Compound  Space group  Functional  Nearest neighbours (Fe–Pt) [Å]  Nearest neighbours (Pt–Pt) [Å]  Nearest neighbours (Pd–Pd) [Å]
Fe3PdPt6  P2_1/m, #11  DFT-r2SCAN  2.61  2.68  2.74